At the r2SCAN meta-GGA level, Zr₄SnSiC₂ (P-6m2, No. 187) shows a centroid of the occupied Si 3p PDOS (EF = 0) of -2.61 eV, a carbon 2p occupation number per atom of 3.3 and a centroid of the occupied C 2p PDOS (EF = 0) of -3.29 eV.